product complex of the gas-phase protolysis Cu(hfac)(vtms) + HCl → Cu(vtms)Cl + Hhfac, singlet; Hhfac: hexafluoroacetylacetone (enol), hfac: hexafluoroacetylacetonate, vtms: vinyltrimethylsilane, SiC5H12 by r2SCAN-D4//ωB97X-D3(BJ) (remark: not checked against measurements) -> enthalpy at 298 K with respect to the infinitely separated reactants -18.6 kJ/mol
ligand-transfer intermediate in the gas-phase reaction MoCl4 + AlH3 → MoHCl3 + AlH2Cl, total spin 1, having the pre-existing bonds as well as the new ones by PW6B95-D3(BJ)//ωB97X-D3(BJ) (remark: not checked against measurements) -> enthalpy at 298 K with respect to the infinitely separated reactants -116.2 kJ/mol
reactant complex of the gas-phase reaction Hf(N(CH3)2)3Cp + HOSiH2OSiH2OH → Hf(OSiH2OSiH2OH)(N(CH3)2)3 + CpH, singlet; second reactant: a molecular model of a pair of neighbouring silanols; surface modeled: silica by r2SCAN-D4//ωB97X-D3(BJ) (remark: not checked against measurements) -> enthalpy at 298 K with respect to the infinitely separated reactants -74.4 kJ/mol
post-reactive complex for ZrF4 + AlCl3 → ZrClF3 + AlCl2F (ligand exchange, gas phase), S = 0 by PW6B95-D3(BJ)//ωB97X-D3(BJ) (remark: not checked against measurements) -> enthalpy at 298 K with respect to the infinitely separated reactants -147.8 kJ/mol
intermediate of the gas-phase ligand exchange Co(tmeda)Cl2 + BH3 → CoH(tmeda)Cl + BH2Cl, quartet, with both the old and the new bonds; tmeda: tetramethylethylenediamine by r2SCAN-D4//ωB97X-D3(BJ) (remark: not checked against measurements) -> enthalpy at 298 K with respect to the infinitely separated reactants -79.8 kJ/mol
the reactant complex of the gas-phase protolysis TaCl5 + H2O2 → Ta(OOH)Cl4 + HCl, singlet by r2SCAN-D4//ωB97X-D3(BJ) (remark: not checked against measurements) -> enthalpy at 298 K with respect to the infinitely separated reactants -67.9 kJ/mol
reactant complex of the gas-phase reaction Mo(cyclo[CH2CHCHCHCHCHCH])(CO)2 + SiH3NHSiH3 → MoH(cyclo[CH2CHCHCHCHCHCH])(N(SiH3)2)(CO)2, singlet; second reactant: a molecular model of an imide bridge; surface modeled: silicon nitride by ωB97M-V//ωB97X-D3(BJ) (remark: not checked against measurements) -> enthalpy at 298 K with respect to the infinitely separated reactants -110.5 kJ/mol
the product complex of the gas-phase ligand exchange AlCl3 + AlH(CH3)2 → AlHCl2 + Al(CH3)2Cl, singlet by PW6B95-D3(BJ)//ωB97X-D3(BJ) (remark: not checked against measurements) -> enthalpy at 298 K with respect to the infinitely separated reactants -161.5 kJ/mol
an intermediate of the gas-phase oxidative addition CuCl + SiH2Cl2 → Cu(SiH2Cl)Cl2, singlet, with both the old and the new bonds, off the path by r2SCAN-D4//ωB97X-D3(BJ) (remark: not checked against measurements) -> enthalpy at 298 K with respect to the infinitely separated reactants -107.9 kJ/mol
precursor complex in the gas-phase ligand metathesis of Rh(CH2CHCH2)3 with AlCl3 giving Rh(CH2CHCH2)2Cl and Al(CH2CHCH2)Cl2, S = 0 by ωB97M-V//ωB97X-D3(BJ) (remark: not checked against measurements) -> enthalpy at 298 K with respect to the infinitely separated reactants -74.3 kJ/mol
product complex of the gas-phase ligand exchange Al(CH3CH(CH3)O)(CH3)2 + Zn(C2H5)2 → Al(CH3CH(CH3)O)(C2H5)(CH3) + Zn(C2H5)(CH3), S = 0 by r2SCAN-D4//ωB97X-D3(BJ) (remark: not checked against measurements) -> enthalpy at 298 K with respect to the infinitely separated reactants -91.6 kJ/mol
reactant complex of the gas-phase ligand exchange Cu(acac)2 + Zn(C2H5)2 → Cu(C2H5)(acac) + Zn(C2H5)(acac), doublet; acac: acetylacetonate by PBE0-D3(BJ)//ωB97X-D3(BJ) (remark: not checked against measurements) -> enthalpy at 298 K with respect to the infinitely separated reactants -61.7 kJ/mol